Computed values

* ordered Ge<sub>1.5</sub>Si<sub>1.5</sub>N<sub>4</sub> (space group P-6): optB88-vdW calculated direct band gap 3.022 eV
* CdHgBeTe<sub>3</sub> (cadmium mercury beryllium telluride) (space group P3m1), -1.5% uniaxial strain parallel to [1-100]: PBE calculated direct band gap 0.402 eV
* ScAlN2 (space group P4/mmm), -2% uniaxial strain along [100]: B3LYP calculated direct band gap 2.158 eV
* cubic calcium titanium trioxide (space group Pm-3m): GW (G₀W₀@PBE) calculated direct band gap 3.901 eV [experimental value: CaTiO3 (orthorhombic perovskite, Pnma): smallest direct gap = 3.5 eV (Gamma-Gamma, approximate)]
* Zn5Se2Te3 (space group R3m), -3.6% biaxial strain in the (0001) plane: PBEsol calculated direct band gap 0.420 eV
* hexagonal WO3 (space group P6/mmm), at 6 GPa: r2SCAN calculated direct band gap 1.804 eV [experimental value: WO3 (P21/c) at ambient pressure: smallest direct gap = 3.5 eV (direct optical gap, photoelectrochemical)]
* Ru4GeSi3 (space group R3), -1.2% uniaxial strain along [0001]: revTPSS calculated direct band gap 0.324 eV
* Pb2ZrTiO6 (space group R3m), +1.6% biaxial strain in the (0001) plane: HSE06 calculated direct band gap 4.177 eV
* hexagonal trisodium antimonide, under biaxial strain of +1.5% in the (0001) plane, other dimensions fixed: HSE06 calculated direct band gap 0.989 eV [experimental value: Na3Sb (hexagonal, P63/mmc): band gap = 1.1 eV (n-type photocathode)]
* γ-CuI (space group F-43m), at 4 GPa: PBE calculated direct band gap 1.354 eV [experimental value: CuI (F-43m) at ambient pressure: band gap = 2.95 eV (298 K)]
* LaYAl<sub>2</sub>O<sub>6</sub> (lanthanum yttrium aluminum oxide) (space group R32), +2.4% isotropic strain within the (0001) plane: HSE06@PBE calculated direct band gap 6.788 eV
* t-zirconium oxide: GW (G₀W₀@PBE) calculated direct band gap 5.631 eV [experimental value: ZrO2 (tetragonal, P42/nmc): smallest direct gap = 5.87 eV (film, nanostructure, 5 nm layers in Al2O3 nanolaminate, Al2O3 absorption subtracted, optical transmission and reflection)]